Calculated properties

Compound; Symmetry; System; Theory; Remark; Result
clean α-Al2O3(0001); -; reaction AlCl3(THF)* + THF(g) → AlCl3(THF)2* at a top Al atom (originally bonded to 3 O), 1.37 nm² cell; ωB97M-V//r²SCAN+rVV10; "not checked against measurements; a state may be metastable; crowded by its periodic images"; ligand uptake energy (negative = exothermic) -1.04 eV
4H-silicon carbide; -; substitutional Ta impurity at the Si site, 4H polytype, charge -1, spin 1, on the quasi-cubic site of Si, about C3v symmetry, nucleus: Si with 4 C at 1.86 to 1.91 Å, 3.31 Å from the atom with the most spin, mean of 3 alike; HSE06; the isotropic part lacks core polarization; "smallest-magnitude principal value of the ²⁹Si hyperfine tensor -23.6 MHz; ²⁹Si hyperfine parameter A2 (principal values ordered by magnitude) -23.9 MHz; ²⁹Si A-tensor eigenvalue of greatest magnitude -25.9 MHz"
wurtzite beryllium oxide; -; substitutional B impurity at the Be site, charge +1; HSE06 (partly with r²SCAN force constants) + T-matrix; "not checked against measurements; the defect's scattering is probably a little low; a charged defect's resonance can depend on the cell's size"; f_res,min from the phonon scattering phase shifts, sharp or broad resonance 17 THz
reaction AlCl3* → AlCl2* + Cl* on Al-terminated θ-CuAl2(001) precovered with 2.2 dmap per nm²; -; 1.83 nm² cell, dmap: 1-dimethylamino-2-propoxide; RPBE//rev-vdW-DF2; "the surface itself rearranges; the layer rearranges into a higher form than its reference, and a lower one may exist"; Ea from the adsorbed reactant 0.72 eV
In-Zn-O in the amorphous phase (In:Zn at. ratio 1:1); -; "In atom (bonded to 6 O; 3.55 Å from the defect) at interstitial H (charge -1; as a hydroxyl; nearest metals Zn at 2.5 Å, Zn at 2.6 Å, Zn at 2.7 Å, In at 2.9 Å and Zn at 3.2 Å)"; r²SCAN; "not checked against measurements; a learned potential made the glass; it may ionize in a larger cell; metals trap two of the electrons, and in HSE06 such forms are almost never as stable as charge +1; without the cell's charged background, about 0.2 eV higher per unit of positive charge; with the core hole its sign may differ"; "In 1s XPS binding energy shift (initial-state approximation) referenced to the mean of all In sites in the defect-free film 0.00 eV; In 1s BE shift (initial state only, same atom, defective minus pristine) -0.08 eV"
CHCHCCH(O)CH2CH2CC(ads) → CHCHCCH(O)CH2CHCC(ads) + H(ads) on the Rh(100) surface; -; -; harmonic transition-state theory on optB88-vdW//rev-vdW-DF2; the same calculation in rev-vdW-DF2 missed its lab check on barriers; "200 °C forward rate constant, log10(k/s⁻¹) 2.2; 300 °C forward rate constant, log10(k/s⁻¹) 4.2; 400 °C forward rate constant, log10(k/s⁻¹) 5.6; log₁₀(k_−1/s⁻¹), reverse step, per site with θ = 1 for each reacting adsorbate, T = 300 °C 8.1"
the reaction cyclo[CH(SiH3)CHCHCHCH]* → cyclo[CH(SiH2)CHCHCHCH]* + H* on Mo/Si-terminated tetragonal MoSi2(110); -; -; harmonic transition-state theory on optB88-vdW//rev-vdW-DF2; "the same calculation in rev-vdW-DF2 missed its lab check on barriers; an earlier saddle may be higher"; "200 °C forward rate constant, log10(k/s⁻¹) 12.2; 300 °C forward rate constant, log10(k/s⁻¹) 12.5; 400 °C forward rate constant, log10(k/s⁻¹) 12.8; log₁₀(k_−1/s⁻¹), reverse step, per site with θ = 1 for each reacting adsorbate, T = 300 °C 11.4; log10 of the reactive sticking coefficient at 300 °C 0.0"
short-circuited TiN(111)/Al0.67Sc0.33N(0001)/TiN(111) capacitor with a wurtzite film and Ti-terminated electrodes; -; 8 cation planes thick, ordered alloy with zigzag chains of the rarer cation, rock-salt TiN strained to fit the film, abrupt single-domain model, polarized from bottom to top, with one added H atom in the bottom electrode, one per 55 Å², neutral cell; PBEsol with a finer k-mesh on r²SCAN+rVV10 geometries; "not checked against measurements; the electrode is strained by up to 5.6%"; ΔEf(added H), H2 reference at 0 K, uncorrected 2.47 eV
Bi_Cu at the fcc Cu Σ9 (221)[1-10] symmetric tilt grain boundary; -; one Bi atom per 0.39 nm² of boundary, pulled along its normal at 0 K with the lateral lattice held, 80-site bicrystal 5.1 Å across at its narrowest with boundaries 12 Å apart; r²SCAN; "less sure, as a step didn't converge; a rearranged structure's, as it gave way in part first, so it may depend much on the loading steps"; "mean lateral stress at the highest normal stress, tension positive 5.7 GPa; in-plane shear stress on the boundary at peak normal stress 0.1 GPa"
α-Ga2O3; R-3c; interstitial Cu, charge +1, no free-carrier scattering, 1e20 defects/cm³, averaged over directions; HSE06 (partly with r²SCAN force constants) + T-matrix and Boltzmann transport; "the same calculation in r2SCAN missed its lab check on dopants that give free carriers; the defect's scattering is probably a little low; rough, as an atom is too loosely held to be harmonic"; "lattice thermal conductivity (T = 300 K, boundary mean free path Λb = 20 nm) 5.03 W/m·K; lattice thermal conductivity (T = 300 K, boundary mean free path Λb = 100 nm) 7.23 W/m·K; lattice thermal conductivity (T = 300 K, boundary mean free path Λb = 1000 nm) 10.2 W/m·K"
a single Mn adatom on Ru(0001) under 3% of biaxial compression; -; -; transition-state theory on PBEsol with r²SCAN+rVV10's prefactor; "not checked against measurements; only a scale, as the barrier is under 3 kT"; hopping rate per path in the easiest direction at 400 °C 1.2e+11 s⁻¹
wurtzite GaN; P63mc; Re on Ga's site, charge +2, spin 1, about C3v symmetry, nucleus: N with 1 Re at 1.92 Å and 3 Ga at 2.02 to 2.04 Å, 1.92 Å from the atom with the most spin, mean of 3 alike; PBEsol on HSE06 geometries; -; "isotropic hyperfine parameter A_iso of ¹⁴N -1.22 MHz; axial part b of the ¹⁴N hyperfine interaction (A∥ = a_iso + 2b) -1.10 MHz; ¹⁴N quadrupole coupling constant e²qQ/h 0.14 MHz; ∫(ρ↑ − ρ↓) dV over the atom's Voronoi cell 0.097 electrons"
hydroxylated h-La2O3(0001) slab carrying 10.0 OH groups per nm²; -; "band of the antisymmetric La-O stretch of O bonded to three La and Mo (mixed with the bend of OH bonded to three La; skeletal bend at Mo bonded to Cl and four O; one mode per cell) at the reacting site after the step O-H* + MoO2Cl2 → O-MoO2Cl* + HCl, 1.2 nm² cell"; PBEsol; "such values missed their lab check in r2SCAN+rVV10; one of several forms of this termination; the product may have lower forms; less sure, as it couples to atoms that were held"; harmonic frequency 443 1/cm
α-quartz germanium dioxide; P3121; complex formed by a substitutional Si impurity at the Ge site and a substitutional Y impurity at the Ge site, charge 0, spin 1/2, about C1 symmetry, nucleus: O with 1 Ge at 1.80 Å and 1 Y at 2.48 Å, with the most spin; r²SCAN on HSE06 geometries; a lower, rearranged state exists; "¹⁷O CQ -12.9 MHz; ∫(ρ↑ − ρ↓) dV over the atom's Voronoi cell 0.858 electrons"
the reaction SiH3Cl* → SiH3* + Cl* on Si-terminated NbSi2(10-12) precovered with 6.5 Br per nm²; -; 1.53 nm² cell; rev-vdW-DF2; "this method missed its lab check on clean surfaces' barriers; the surface itself rearranges; only an estimate, as no saddle converged; it binds differently on the clean surface"; ΔETS relative to the clean surface (gas-phase reference for both) 1.43 eV
In-Ga-O in the amorphous phase (In:Ga at. ratio 1:1); -; Ga atom (bonded to 5 O at 1.87 to 2.16 Å), defect-free, quenched sample 8; r²SCAN; "such values missed their lab check; a learned potential made the glass"; "⁷¹Ga quadrupole coupling C_Q (eQV_zz/h) -17.2 MHz; quadrupolar asymmetry 0.44"
additional N atom in a-Ru37Ta37N26; -; mean over cells; r²SCAN; "not checked against measurements; a learned potential made the glass"; ΔE_ZPE for the solution energy at the most stable site from N2(g) 0.02 eV
Ru(chd)(CO)3 adsorbed on Al-terminated RuAl(100) precovered with 1.9 CH3CH(CH2)CH3 per nm²; -; 1.61 nm² cell, chd: 1,3-cyclohexadiene; RPBE//rev-vdW-DF2; the same calculation in rev-vdW-DF2 missed its lab check on clean surfaces; "E_ads (negative if bound) 0.46 eV; ΔE_ads relative to the clean surface (positive = weaker adsorption) 0.18 eV"
aqueous species MoO2(C2HO4)(C2H2O4)(C2O4)⁻; -; "distorted octahedral, singlet, ligand bound by 4 carboxyl O, protonated at carboxyl O ×3; ligand, in any protonation state: oxalate"; B3LYP-D4/C-PCM with no outer waters; -; "shortest Mo–ligand bond distance among the carboxyl O donors 1.993 angstrom; Mo–O(ligand carboxyl) bond length (max.) 2.511 angstrom; shortest Mo=O distance 1.681 angstrom; longest Mo–oxo distance 1.717 angstrom"
the reaction SiHF2* → SiF2* + H* on Si-terminated Mo5Si3(110); -; -; harmonic transition-state theory on RPBE//rev-vdW-DF2; -; "200 °C forward rate constant, log10(k/s⁻¹) 5.1; 300 °C forward rate constant, log10(k/s⁻¹) 6.5; 400 °C forward rate constant, log10(k/s⁻¹) 7.6; log₁₀(k_−1/s⁻¹), reverse step, per site with θ = 1 for each reacting adsorbate, T = 300 °C 5.7"
Ga-Zn-O in the amorphous phase (Ga:Zn at. ratio 5:1); -; "Ga atom (bonded to 4 O; 2.28 Å from the defect) at an O vacancy holding one H (charge -1; as H on metal; the missing O was bonded to 3 Ga; nearest metals Ga at 1.5 Å, Ga at 1.5 Å, Ga at 1.8 Å, Ga at 3.3 Å and Ga at 3.5 Å)"; HSE06 on r²SCAN geometries; "such values missed their lab check; a learned potential made the glass; metals trap two of the electrons"; ⁷¹Ga quadrupole coupling C_Q (eQV_zz/h) 14.1 MHz
gaseous GeCl2I2; -; name: dichlorodiiodogermane; G0W0@ωB97X-D3(BJ)//ωB97X-D3(BJ); -; "binding energy of occupied level 1 counted down from the HOMO, degenerate levels counted once 10.2 eV; binding energy of occupied level 2 counted down from the HOMO, degenerate levels counted once 10.4 eV; binding energy of occupied level 3 counted down from the HOMO, degenerate levels counted once 10.7 eV; binding energy of occupied level 4 counted down from the HOMO, degenerate levels counted once 11.4 eV; binding energy of occupied level 5 counted down from the HOMO, degenerate levels counted once 12.1 eV; binding energy of occupied level 6 counted down from the HOMO, degenerate levels counted once 12.4 eV"
diffusion of the pair of substitutional S and a vacancy on Al sites along the coincidence interface of Al3Sc(111) with Ti-terminated TiN(111); -; matched at 1:4 surface cells, rotated by 0°, TiN strained by -3.4% and -3.4%; PBEsol; "the same calculation in r2SCAN missed its lab check; an idealized interface"; defect formation energy at the boundary minus that of the same defect in bulk Al3Sc -0.47 eV
Si–Si bond oxidation in SiF3-SiH2OH (Si cluster model) by aqueous HO2⁻; -; 3 further explicit waters, etchant at 1 mol/L, multistep oxidation; ωB97M-V/SMD//B3LYP-D4; this method missed its lab check; "free energy of the pre-reaction complex with respect to the isolated reactants at 25 °C -22.6 kJ mol⁻¹; Gibbs free energy of the first transition state (Si-O bond formation and 3 H transfers) relative to the separated reactants at 25 °C -4.7 kJ mol⁻¹; G(adduct intermediate) − G(separated reactants) at 25 °C -61.3 kJ mol⁻¹; Gibbs free energy of TS2 (Si–O bond formation, Si–Si and O–O bond cleavage, 3 H transfers) relative to the separated reactants at 25 °C -27.2 kJ mol⁻¹; G(product complex) − G(separated reactants) at 25 °C -649.8 kJ mol⁻¹"
(111)-oriented Si with 100% of its top-layer atoms carrying one OH apiece; -; etch step (*Si)3Si(OH) + HCl(g) → (*Si)2SiCl(OH) + *SiH (HCl breaking the Si-Si back bond), 1.15 nm² cell; transition-state theory on r²SCAN+rVV10; "this method missed its lab check on barriers; a higher saddle may lie on the way; a lower path may exist; the saddle covers only a later part of the step"; "log10 of the reaction rate per free site in s⁻¹ from the gas phase at 1 Torr and 25 °C -11.3; log10 of the reaction rate per free site in s⁻¹ from the gas phase at 1 Torr and 250 °C -5.4; log10 of the reaction rate per free site in s⁻¹ from the gas phase at 1 Torr and 600 °C -2.1; log10 k (k in s⁻¹, reaction from the adsorbed state, 25 °C) -10.2; log10 k (k in s⁻¹, reaction from the adsorbed state, 250 °C) -0.1; log10 k (k in s⁻¹, reaction from the adsorbed state, 600 °C) 5.3"
wurtzite zinc oxide; P63mc; complex formed by a substitutional Mg impurity at the Zn site and a substitutional Si impurity at the Zn site, charge +2, Cs symmetry, local vibrational mode: the 2nd highest of 9 found about its light atoms; HSE06 at r²SCAN's lattice; "its lab check passed, but had no case like this; further local modes may be missing"; harmonic vibrational frequency 849 1/cm
In-Zn-O in the amorphous phase (In:Zn at. ratio 1:3); -; "H atom (of a hydroxyl; nearest O at 0.988 and 1.76 Å; its O has Zn at 2.04 Å (which has 5 O), Zn at 2.10 Å (4 O), Zn at 2.15 Å (4 O), In at 2.63 Å (4 O)) at interstitial H (charge -1; as a hydroxyl; nearest metals Zn at 2.3 Å, Zn at 2.4 Å, Zn at 2.5 Å, Zn at 2.5 Å and Zn at 2.5 Å)"; HSE06 on r²SCAN geometries; "such values missed their lab check, which had only other elements; a learned potential made the glass; it may ionize in a larger cell; metals trap two of the electrons, and in HSE06 such forms are almost never as stable as charge +1"; "²H quadrupole coupling constant C_Q 0.236 MHz; quadrupolar asymmetry 0.03"
reaction SiH2I2* → SiHI2* + H* on Ni-terminated δ-Ni2Si(100) (axes b < a < c) precovered with 2.9 PF3 per nm²; -; 1.05 nm² cell; RPBE//rev-vdW-DF2; "not checked against measurements; the layer rearranges into a higher form than its reference, and a lower one may exist; a pose with a barely broken bond is lower; an adsorbate has partly split; an adsorbed state may be short-lived; it may split as it lands"; reaction energy with each species adsorbed separately -0.35 eV
amorphous In-Ga-Zn oxide (In:Ga:Zn = 10:1:1); -; "In atom (with a share of the trapped electrons; neighbours O at 2.14, 2.20, 2.22 and 2.35 Å; nearest metal In at 2.92 Å; 1.78 Å from the defect) at an O vacancy with one H 2.1 Å away (charge -1; as H on metal; the missing O was bonded to 3 In and 1 Zn; the metals nearest to the vacant site are In at 1.6 Å, In at 1.8 Å, Zn at 2.4 Å, In at 2.8 Å and In at 3.5 Å)"; r²SCAN ΔSCF; "not checked against measurements; a learned potential made the glass; it may ionize in a larger cell; metals trap two of the electrons, and in HSE06 such forms are almost never as stable as charge +1; without the cell's charged background, about 0.2 eV higher per unit of positive charge"; In 3d binding energy relative to the average for indium in the defect-free film -0.25 eV
2H-aluminum nitride; -; substitutional Na impurity at the Al site, charge +1, spin 3/2, about C3v symmetry, nucleus: N with 3 Al at 1.86 Å and 1 Na at 2.22 Å, 3.49 Å from the atom with the most spin; PBEsol on HSE06 geometries; -; "isotropic hyperfine parameter A_iso of ¹⁴N 3.03 MHz; axial part b of the ¹⁴N hyperfine interaction (A∥ = a_iso + 2b) 5.34 MHz; ¹⁴N quadrupole coupling constant e²qQ/h 2.17 MHz; ∫(ρ↑ − ρ↓) dV over the atom's Voronoi cell 0.352 electrons"
Si DB (back bonds: 2 Si, 1 O) + F near the HfSiO4/Si(001) interface; -; 0.6 Å into the Si from interface 2, the lower (001) face of Si against HfSiO4; HISS; "one site in one model; the site was built around H, so may be tight; a lower structure may be missing; not checked against measurements"; "E_bind of F (isolated-atom reference, positive = stable against loss of the atom), same charge 0 with and without the atom 6.11 eV; binding energy relative to an isolated F atom with the Fermi level at the Si valence band maximum (positive = bound) 5.63 eV; binding energy referenced to a single F atom in vacuum (Fermi level midway between the Si VBM and CBM, positive for exothermic binding) 6.11 eV; binding energy relative to an isolated F atom with the Fermi level at the Si conduction band minimum (positive = bound) 6.11 eV"
perovskite-phase SrZrO3 with Mg occupying 1 of the Sr sites in 8 formula units; -; stress-free, space group Pm, pseudocubic axes a ≤ b ≤ c; r²SCAN+rVV10; not checked against measurements; "a 4.080 angstrom; lattice parameter b 4.088 angstrom; c-axis lattice constant 4.091 angstrom; volume per formula unit 68.22 Å^3; mean octahedron–anion–octahedron bond angle 153.3 deg; max. cell-angle deviation from 90° 0.9 deg"